Calculated properties

compound, case, functional, remark, result
the gas-phase abstraction HfCl4 + CH3 → HfCl3 + CH3Cl, -, transition-state theory with Eckart tunneling on PW6B95-D3(BJ)//ωB97X-D3(BJ), not checked against measurements; strong spin-orbit coupling is left out, log₁₀ of the rate coefficient in cm³ molecule⁻¹ s⁻¹ at 100 °C in the high-pressure limit -28.7; log₁₀ of the rate coefficient in cm³ molecule⁻¹ s⁻¹ at 200 °C in the high-pressure limit -24.7; log₁₀ of the rate coefficient in cm³ molecule⁻¹ s⁻¹ at 300 °C in the high-pressure limit -22.4; log₁₀ of the rate coefficient in cm³ molecule⁻¹ s⁻¹ at 400 °C in the high-pressure limit -20.8
gas-phase silylation Pt(CH3)3Cp + SiH4 → Pt(SiH3)(CH3)3 + CpH, -, transition-state theory with Eckart tunneling on r²SCAN-D4//ωB97X-D3(BJ), not checked against measurements, log₁₀ of the rate coefficient in cm³ molecule⁻¹ s⁻¹ at 100 °C in the high-pressure limit -29.9; log₁₀ of the rate coefficient in cm³ molecule⁻¹ s⁻¹ at 200 °C in the high-pressure limit -26.7; log₁₀ of the rate coefficient in cm³ molecule⁻¹ s⁻¹ at 300 °C in the high-pressure limit -24.5; log₁₀ of the rate coefficient in cm³ molecule⁻¹ s⁻¹ at 400 °C in the high-pressure limit -22.9
gas-phase protolysis Ru(C2H5)Cp(CO)2 + N2H4 → Ru(NH2NH)(C2H5)(CO)2 + CpH, -, transition-state theory with Eckart tunneling on r²SCAN-D4//ωB97X-D3(BJ), "the same calculation in ωB97M-V missed its lab check on rates; part of the path wasn't followed, so the barrier may be higher", log₁₀ of the rate coefficient in cm³ molecule⁻¹ s⁻¹ at 100 °C in the high-pressure limit -25.3; log₁₀ of the rate coefficient in cm³ molecule⁻¹ s⁻¹ at 200 °C in the high-pressure limit -23.0; log₁₀ of the rate coefficient in cm³ molecule⁻¹ s⁻¹ at 300 °C in the high-pressure limit -21.6; log₁₀ of the rate coefficient in cm³ molecule⁻¹ s⁻¹ at 400 °C in the high-pressure limit -20.6
gas-phase reaction HN(CH3)2 + cyclo[CH2SiH2CH2SiH2] → CH3N(CH3)SiH2CH2SiH2CH3, second reactant: a molecular model of a carbosilane ring of two Si; surface modeled: a low-k organosilicate, transition-state theory with Eckart tunneling on ωB97M-V//ωB97X-D3(BJ), not checked against measurements, log₁₀ of the rate coefficient in cm³ molecule⁻¹ s⁻¹ at 100 °C in the high-pressure limit -28.6; log₁₀ of the rate coefficient in cm³ molecule⁻¹ s⁻¹ at 200 °C in the high-pressure limit -25.6; log₁₀ of the rate coefficient in cm³ molecule⁻¹ s⁻¹ at 300 °C in the high-pressure limit -23.7; log₁₀ of the rate coefficient in cm³ molecule⁻¹ s⁻¹ at 400 °C in the high-pressure limit -22.3
gas-phase abstraction Mo(N(CH3)2)4 + OH → Mo(CH3NCH2)(N(CH3)2)3 + H2O, -, transition-state theory with Eckart tunneling on PBE0-D3(BJ)//ωB97X-D3(BJ), "not checked against measurements; in ωB97M-V at 300 °C it's limited by collisions, so only an upper bound; spin-contaminated; part of the path wasn't followed, so the barrier may be higher; overstated, as the saddle lies below the reactants", log₁₀ of the rate coefficient in cm³ molecule⁻¹ s⁻¹ at 100 °C in the high-pressure limit -9.3; log₁₀ of the rate coefficient in cm³ molecule⁻¹ s⁻¹ at 200 °C in the high-pressure limit -9.2; log₁₀ of the rate coefficient in cm³ molecule⁻¹ s⁻¹ at 300 °C in the high-pressure limit -9.2; log₁₀ of the rate coefficient in cm³ molecule⁻¹ s⁻¹ at 400 °C in the high-pressure limit -9.1
gas-phase abstraction Ir(EtCp)(chd) + OH → Ir(cyclo[C(CH2CH2)CHCHCHCH])(chd) + H2O, "chd: 1,3-cyclohexadiene", transition-state theory with Eckart tunneling on PW6B95-D3(BJ)//ωB97X-D3(BJ), not checked against measurements, log₁₀ of the rate coefficient in cm³ molecule⁻¹ s⁻¹ at 100 °C in the high-pressure limit -11.8; log₁₀ of the rate coefficient in cm³ molecule⁻¹ s⁻¹ at 200 °C in the high-pressure limit -12.1; log₁₀ of the rate coefficient in cm³ molecule⁻¹ s⁻¹ at 300 °C in the high-pressure limit -12.3; log₁₀ of the rate coefficient in cm³ molecule⁻¹ s⁻¹ at 400 °C in the high-pressure limit -12.4
the gas-phase reaction Si(CH3)2(N(CH3)2)2 + cyclo[OSiH2OSiH2] → Si(CH3)2(N(CH3)2)(OSiH2OSiH2N(CH3)2), second reactant: a molecular model of a siloxane ring of two Si; surface modeled: silica, transition-state theory with Eckart tunneling on PBE0-D3(BJ)//ωB97X-D3(BJ), "not checked against measurements; overstated, as the saddle lies below the reactants", log₁₀ of the rate coefficient in cm³ molecule⁻¹ s⁻¹ at 100 °C in the high-pressure limit -18.5; log₁₀ of the rate coefficient in cm³ molecule⁻¹ s⁻¹ at 200 °C in the high-pressure limit -18.0; log₁₀ of the rate coefficient in cm³ molecule⁻¹ s⁻¹ at 300 °C in the high-pressure limit -17.7; log₁₀ of the rate coefficient in cm³ molecule⁻¹ s⁻¹ at 400 °C in the high-pressure limit -17.4
the gas-phase addition MoO2Br2 + SiH4 → MoH(O)(SiH3O)Br2, -, transition-state theory with Eckart tunneling on PBE0-D3(BJ)//ωB97X-D3(BJ), not checked against measurements; may be far slower at low pressure, log₁₀ of the rate coefficient in cm³ molecule⁻¹ s⁻¹ at 100 °C in the high-pressure limit -24.2; log₁₀ of the rate coefficient in cm³ molecule⁻¹ s⁻¹ at 200 °C in the high-pressure limit -21.9; log₁₀ of the rate coefficient in cm³ molecule⁻¹ s⁻¹ at 300 °C in the high-pressure limit -20.4; log₁₀ of the rate coefficient in cm³ molecule⁻¹ s⁻¹ at 400 °C in the high-pressure limit -19.3
the gas-phase oxidative addition Rh(C2H4)2(acac) + NH3 → RhH(C2H4)2(acac)(NH2), acac: acetylacetonate, transition-state theory with Eckart tunneling on PW6B95-D3(BJ)//ωB97X-D3(BJ), the same calculation in ωB97M-V missed its lab check on rates; may be far slower at low pressure, log₁₀ of the rate coefficient in cm³ molecule⁻¹ s⁻¹ at 100 °C in the high-pressure limit -37.0; log₁₀ of the rate coefficient in cm³ molecule⁻¹ s⁻¹ at 200 °C in the high-pressure limit -31.9; log₁₀ of the rate coefficient in cm³ molecule⁻¹ s⁻¹ at 300 °C in the high-pressure limit -28.6; log₁₀ of the rate coefficient in cm³ molecule⁻¹ s⁻¹ at 400 °C in the high-pressure limit -26.2
silyl-transfer reaction CuI + Si2H6 → Cu(SiH3) + SiH3I in the gas phase, -, transition-state theory with Eckart tunneling on CCSD(T)//ωB97X-D3(BJ), "not checked against measurements; overstated, as the saddle lies below the reactants; its basis overbinds saddles with such heavy atoms, so the barrier is probably too low", log₁₀ of the rate coefficient in cm³ molecule⁻¹ s⁻¹ at 100 °C in the high-pressure limit -13.5; log₁₀ of the rate coefficient in cm³ molecule⁻¹ s⁻¹ at 200 °C in the high-pressure limit -12.6; log₁₀ of the rate coefficient in cm³ molecule⁻¹ s⁻¹ at 300 °C in the high-pressure limit -12.3; log₁₀ of the rate coefficient in cm³ molecule⁻¹ s⁻¹ at 400 °C in the high-pressure limit -12.3
the gas-phase silylation MoCl4 + SiHCl3 → Mo(SiCl3)Cl3 + HCl, -, transition-state theory with Eckart tunneling on PW6B95-D3(BJ)//ωB97X-D3(BJ) (ωB97X-V for some structures), not checked against measurements, log₁₀ of the rate coefficient in cm³ molecule⁻¹ s⁻¹ at 100 °C in the high-pressure limit -34.9; log₁₀ of the rate coefficient in cm³ molecule⁻¹ s⁻¹ at 200 °C in the high-pressure limit -30.6; log₁₀ of the rate coefficient in cm³ molecule⁻¹ s⁻¹ at 300 °C in the high-pressure limit -27.7; log₁₀ of the rate coefficient in cm³ molecule⁻¹ s⁻¹ at 400 °C in the high-pressure limit -25.7
the gas-phase reaction MoOF4 + Si(NH2)(OSiH3)3 → MoO(NH2)F3 + SiF(OSiH3)3, second reactant: a molecular model of an amino group on oxide; surface modeled: silicon oxynitride, transition-state theory with Eckart tunneling on PBE0-D3(BJ)//ωB97X-D3(BJ), "not checked against measurements; overstated, as the saddle lies below the reactants", log₁₀ of the rate coefficient in cm³ molecule⁻¹ s⁻¹ at 100 °C in the high-pressure limit -16.6; log₁₀ of the rate coefficient in cm³ molecule⁻¹ s⁻¹ at 200 °C in the high-pressure limit -16.8; log₁₀ of the rate coefficient in cm³ molecule⁻¹ s⁻¹ at 300 °C in the high-pressure limit -16.9; log₁₀ of the rate coefficient in cm³ molecule⁻¹ s⁻¹ at 400 °C in the high-pressure limit -16.9
reaction of Al(CH3)3 with H2O2 to form Al(CH3)2(OOH) and CH4 in the gas phase, -, transition-state theory with Eckart tunneling on r²SCAN-D4//ωB97X-D3(BJ), "the same calculation in ωB97M-V missed its lab check on rates; overstated, as the saddle lies below the reactants", log₁₀ of the rate coefficient in cm³ molecule⁻¹ s⁻¹ at 100 °C in the high-pressure limit -10.5; log₁₀ of the rate coefficient in cm³ molecule⁻¹ s⁻¹ at 200 °C in the high-pressure limit -11.1; log₁₀ of the rate coefficient in cm³ molecule⁻¹ s⁻¹ at 300 °C in the high-pressure limit -11.5; log₁₀ of the rate coefficient in cm³ molecule⁻¹ s⁻¹ at 400 °C in the high-pressure limit -11.7
gas-phase reaction MoO2Br2 + cyclo[OSiH2OSiH2] → MoO2(OSiH2OSiH2Br)Br, second reactant: a molecular model of a siloxane ring of two Si; surface modeled: silica, transition-state theory with Eckart tunneling on CCSD(T)//ωB97X-D3(BJ), "not checked against measurements; overstated, as the saddle lies below the reactants; its basis overbinds saddles with such heavy atoms, so the barrier is probably too low", log₁₀ of the rate coefficient in cm³ molecule⁻¹ s⁻¹ at 100 °C in the high-pressure limit -14.4; log₁₀ of the rate coefficient in cm³ molecule⁻¹ s⁻¹ at 200 °C in the high-pressure limit -14.5; log₁₀ of the rate coefficient in cm³ molecule⁻¹ s⁻¹ at 300 °C in the high-pressure limit -14.5; log₁₀ of the rate coefficient in cm³ molecule⁻¹ s⁻¹ at 400 °C in the high-pressure limit -14.5
the gas-phase oxidative addition Ir(acac)(CO) + CH3CH2I → Ir(C2H5)(acac)I(CO), acac: acetylacetonate, transition-state theory with Eckart tunneling on r²SCAN-D4//ωB97X-D3(BJ), "the same calculation in ωB97M-V missed its lab check on rates; overstated, as the saddle lies below the reactants; may be far slower at low pressure; backside and radical paths weren't searched", log₁₀ of the rate coefficient in cm³ molecule⁻¹ s⁻¹ at 100 °C in the high-pressure limit -9.7; log₁₀ of the rate coefficient in cm³ molecule⁻¹ s⁻¹ at 200 °C in the high-pressure limit -9.6; log₁₀ of the rate coefficient in cm³ molecule⁻¹ s⁻¹ at 300 °C in the high-pressure limit -9.8; log₁₀ of the rate coefficient in cm³ molecule⁻¹ s⁻¹ at 400 °C in the high-pressure limit -10.4
gas-phase protolysis Ir(EtCp)(cod) + N2H4 → Ir(NH2NH)(cod) + EtCpH, "EtCpH: 1-ethylcyclopentadiene, cod: 1,5-cyclooctadiene", transition-state theory with Eckart tunneling on ωB97M-V//ωB97X-D3(BJ), this method missed its lab check on rates, log₁₀ of the rate coefficient in cm³ molecule⁻¹ s⁻¹ at 100 °C in the high-pressure limit -34.8; log₁₀ of the rate coefficient in cm³ molecule⁻¹ s⁻¹ at 200 °C in the high-pressure limit -30.6; log₁₀ of the rate coefficient in cm³ molecule⁻¹ s⁻¹ at 300 °C in the high-pressure limit -27.8; log₁₀ of the rate coefficient in cm³ molecule⁻¹ s⁻¹ at 400 °C in the high-pressure limit -25.8
gas-phase formation of SiH3Cl and SiH2ClN(CH3)2 from SiH3N(CH3)2 and SiH2Cl2 via ligand exchange, -, transition-state theory with Eckart tunneling on PBE0-D3(BJ)//ωB97X-D3(BJ), not checked against measurements, log₁₀ of the rate coefficient in cm³ molecule⁻¹ s⁻¹ at 100 °C in the high-pressure limit -20.9; log₁₀ of the rate coefficient in cm³ molecule⁻¹ s⁻¹ at 200 °C in the high-pressure limit -19.8; log₁₀ of the rate coefficient in cm³ molecule⁻¹ s⁻¹ at 300 °C in the high-pressure limit -19.1; log₁₀ of the rate coefficient in cm³ molecule⁻¹ s⁻¹ at 400 °C in the high-pressure limit -18.6
the gas-phase abstraction Al(CH3CH(CH3)O)(CH3)2 + OH → Al(CH3CH(CH2)O)(CH3)2 + H2O, -, transition-state theory with Eckart tunneling on r²SCAN-D4//ωB97X-D3(BJ), "in ωB97M-V at 300 °C it's limited by collisions, so only an upper bound; overstated, as the saddle lies below the reactants; the pair may be trapped as a complex", log₁₀ of the rate coefficient in cm³ molecule⁻¹ s⁻¹ at 100 °C in the high-pressure limit -9.2; log₁₀ of the rate coefficient in cm³ molecule⁻¹ s⁻¹ at 200 °C in the high-pressure limit -9.2; log₁₀ of the rate coefficient in cm³ molecule⁻¹ s⁻¹ at 300 °C in the high-pressure limit -9.1; log₁₀ of the rate coefficient in cm³ molecule⁻¹ s⁻¹ at 400 °C in the high-pressure limit -9.1
the gas-phase reaction Ru(dmpd)2 + Si(NH2)4 → Ru(NHSi(NH2)3)(dmpd) + Hdmpd, "second reactant: a molecular model of an amino group; surface modeled: silicon nitride; Hdmpd: 2,4-dimethyl-1,3-pentadiene, dmpd: 2,4-dimethylpentadienyl", transition-state theory with Eckart tunneling on PW6B95-D3(BJ)//ωB97X-D3(BJ), not checked against measurements, log₁₀ of the rate coefficient in cm³ molecule⁻¹ s⁻¹ at 100 °C in the high-pressure limit -27.5; log₁₀ of the rate coefficient in cm³ molecule⁻¹ s⁻¹ at 200 °C in the high-pressure limit -25.0; log₁₀ of the rate coefficient in cm³ molecule⁻¹ s⁻¹ at 300 °C in the high-pressure limit -23.4; log₁₀ of the rate coefficient in cm³ molecule⁻¹ s⁻¹ at 400 °C in the high-pressure limit -22.2
gas-phase reaction Ru(cymene) + Si(NH2)4 → RuH(NHSi(NH2)3)(cymene), second reactant: a molecular model of an amino group; surface modeled: silicon nitride; cymene: p-cymene, transition-state theory with Eckart tunneling on ωB97M-V//ωB97X-D3(BJ) (ωB97X-V for some structures), "not checked against measurements; another of the model's groups binds in the highest saddle, which may lie too low; needs a change of spin, so may be far slower; overstated, as the saddle lies below the reactants", log10 of the singlet-channel high-pressure limiting rate coefficient in cm³ molecule⁻¹ s⁻¹ at 100 °C -9.6; log10 of the singlet-channel high-pressure limiting rate coefficient in cm³ molecule⁻¹ s⁻¹ at 200 °C -9.5; log10 of the singlet-channel high-pressure limiting rate coefficient in cm³ molecule⁻¹ s⁻¹ at 300 °C -9.9; log10 of the singlet-channel high-pressure limiting rate coefficient in cm³ molecule⁻¹ s⁻¹ at 400 °C -10.7
silyl-transfer reaction SiH2Cl2 + SiH4 → SiH3SiHCl2 + H2 in the gas phase, -, transition-state theory with Eckart tunneling on ωB97M-V//ωB97X-D3(BJ), not checked against measurements, log₁₀ of the rate coefficient in cm³ molecule⁻¹ s⁻¹ at 100 °C in the high-pressure limit -51.7; log₁₀ of the rate coefficient in cm³ molecule⁻¹ s⁻¹ at 200 °C in the high-pressure limit -43.6; log₁₀ of the rate coefficient in cm³ molecule⁻¹ s⁻¹ at 300 °C in the high-pressure limit -38.2; log₁₀ of the rate coefficient in cm³ molecule⁻¹ s⁻¹ at 400 °C in the high-pressure limit -34.3
the gas-phase addition MoOF4 + N2H4 → Mo(NH2NH)(OH)F4, -, transition-state theory with Eckart tunneling on PBE0-D3(BJ)//ωB97X-D3(BJ), not checked against measurements; may be far slower at low pressure, log₁₀ of the rate coefficient in cm³ molecule⁻¹ s⁻¹ at 100 °C in the high-pressure limit -21.8; log₁₀ of the rate coefficient in cm³ molecule⁻¹ s⁻¹ at 200 °C in the high-pressure limit -20.6; log₁₀ of the rate coefficient in cm³ molecule⁻¹ s⁻¹ at 300 °C in the high-pressure limit -19.6; log₁₀ of the rate coefficient in cm³ molecule⁻¹ s⁻¹ at 400 °C in the high-pressure limit -18.9
the gas-phase addition MoO2I2 + H2O → MoO(OH)2I2, -, transition-state theory with Eckart tunneling on PW6B95-D3(BJ)//ωB97X-D3(BJ), not checked against measurements; may be far slower at low pressure, log₁₀ of the rate coefficient in cm³ molecule⁻¹ s⁻¹ at 100 °C in the high-pressure limit -23.9; log₁₀ of the rate coefficient in cm³ molecule⁻¹ s⁻¹ at 200 °C in the high-pressure limit -21.9; log₁₀ of the rate coefficient in cm³ molecule⁻¹ s⁻¹ at 300 °C in the high-pressure limit -20.5; log₁₀ of the rate coefficient in cm³ molecule⁻¹ s⁻¹ at 400 °C in the high-pressure limit -19.4
reaction of SiCl4 with CH3OH to form SiCl3OCH3 and HCl in the gas phase, -, transition-state theory with Eckart tunneling on PW6B95-D3(BJ)//ωB97X-D3(BJ), the same calculation in ωB97M-V missed its lab check on rates, log₁₀ of the rate coefficient in cm³ molecule⁻¹ s⁻¹ at 100 °C in the high-pressure limit -23.8; log₁₀ of the rate coefficient in cm³ molecule⁻¹ s⁻¹ at 200 °C in the high-pressure limit -21.7; log₁₀ of the rate coefficient in cm³ molecule⁻¹ s⁻¹ at 300 °C in the high-pressure limit -20.3; log₁₀ of the rate coefficient in cm³ molecule⁻¹ s⁻¹ at 400 °C in the high-pressure limit -19.3